Simulation summary

Ba₂PbSnO₆ [P4/mmm, no. 123]
functional: MACE-MPA-0 (machine-learned potential)
Hill-averaged shear modulus G_H: 65.27 GPa
isotropic Young's modulus in the Voigt–Reuss–Hill (VRH) scheme: 164.3 GPa
elastic modulus C11: 214.5 GPa
elastic modulus C12: 66.39 GPa
elastic modulus C13: 61.43 GPa
elastic modulus C33: 212.1 GPa

ordered TiSi₀.₅Ge₀.₅O₄ [Immm, no. 71], (001) biaxial strain, ε_∥ = +1.5%, ε_⊥ = 0
functional: PBEsol
theoretical band-gap energy: 1.10 eV